tetragonal Ag2LuY3 (space group P4/mmm, tetragonal) was studied in DFT-HSE06 (remark: doubtful: it includes the strain energy of another functional's geometry), where its formation energy equals -0.20 eV/atom.
rhombohedral ordered AlAs0.6P0.4 (space group R3m, rhombohedral) was studied in DFT-r2SCAN, where its mean electron effective mass equals 0.32 m_e.